Computed values

Formula & Space group & Case & Functional & Remark & Result & measured \\
\hline
TaSTe & P-6m2 & - & r2SCAN & - & DOS within ~0.2 eV of E$_F$ 1.096 states/eV per atom & - \\
barium yttrium arsenide (BaYAs) & I4/mmm, tetragonal & - & PBE & - & DOS within ~0.2 eV of E$_F$ 1.061 states/eV per atom & - \\
Ru$_3$Ir intermetallic & Pmm2, orthorhombic & +4.5% biaxial strain parallel to (001) & revTPSS & - & DOS within ~0.2 eV of E$_F$ 0.982 states/eV per atom & - \\
BaGeCO & R3m, rhombohedral & - & PBEsol & - & DOS within ~0.2 eV of E$_F$ 1.231 states/eV per atom; average v$_F$ 1.543 10⁵ m/s & - \\
NiAs-type MnSb & P63/mmc & +1% biaxial strain in the (0001) plane & PBE & - & DOS within ~0.2 eV of E$_F$ 0.585 states/eV per atom; spin polarization ratio near the Fermi energy -2.36 %; maximum site-projected spin moment 3.280 Bohr magnetons; elastic strain energy 1.102 meV per atom; mean in-plane stress σ$_∥$ (positive = tensile) 1.124 GPa & unstrained MnSb (NiAs type, P63/mmc): ordered moment 3.3 μB (powder, for Mn, 293 K, magnetic form factor extrapolated to zero scattering vector, neutron diffraction) \\
Mg$_3$Au intermetallic & P6$_3$/mmc, hexagonal & +0.8% biaxial strain parallel to (0001) & r2SCAN+D3(BJ) & - & DOS within ~0.2 eV of E$_F$ 0.294 states/eV per atom & - \\
Ga$_3$Sb$_2$As & P3m1, trigonal & -0.75% biaxial strain parallel to (0001) & PBE & - & DOS within ~0.2 eV of E$_F$ 0.028 states/eV per atom & - \\
V$_4$CN$_3$ & Pm$\bar{3}$m, cubic & at a pressure of 7.5 GPa & RPBE & - & DOS within ~0.2 eV of E$_F$ 0.764 states/eV per atom; VRH shear modulus G 185.4 GPa; E$_{Hill}$ 468.6 GPa; elastic constant C$_{11}$ 667.1 GPa; elastic constant C$_{12}$ 162.6 GPa; elastic constant C$_{44}$ 150.6 GPa & - \\
PtNi3Ti2Si2 & Pm & - & PBE & - & DOS within ~0.2 eV of E$_F$ 0.468 states/eV per atom & - \\
cobalt hafnium vanadium silicide (Co$_4$HfVSi$_4$) & Cmmm, orthorhombic & - & PBEsol & - & DOS within ~0.2 eV of E$_F$ 0.609 states/eV per atom; spin polarization ratio near the Fermi energy 11.31 %; maximum site-projected spin moment 0.867 Bohr magnetons & - \\
LiGaTe2 & R3m & - & rev-vdW-DF2 & doubtful & DOS within ~0.2 eV of E$_F$ 0.067 states/eV per atom & - \\
La2MoSbSe2 & P-4m2 & - & LDA & - & DOS within ~0.2 eV of E$_F$ 0.764 states/eV per atom & - \\
barium bismuth antimonide (Ba$_4$BiSb) & I4mm, tetragonal & - & AM05 & - & DOS within ~0.2 eV of E$_F$ 0.517 states/eV per atom & - \\
NbSnS$_2$Se$_2$ & P3m1, trigonal & - & optB88-vdW & - & DOS within ~0.2 eV of E$_F$ 0.466 states/eV per atom; VRH shear modulus G 21.09 GPa; E$_{Hill}$ 53.26 GPa; elastic constant C$_{11}$ 120.0 GPa; elastic constant C$_{12}$ 31.43 GPa; elastic constant C$_{13}$ 12.68 GPa & - \\
vanadium iron iridium germanide (VFeIrGe) & F$\bar{4}$3m, cubic & lattice fixed to that of VFeCoGe & PBE & - & DOS within ~0.2 eV of E$_F$ 0.820 states/eV per atom; average v$_F$ 2.058 10⁵ m/s; spin polarization ratio near the Fermi energy 82.81 %; maximum site-projected spin moment 1.386 Bohr magnetons & - \\
AuIn intermetallic & Pm$\bar{3}$m, cubic & - & PBEsol & - & DOS within ~0.2 eV of E$_F$ 0.448 states/eV per atom; relative total energy (P4/mmm phase taken as zero) 27.23 meV per atom & - \\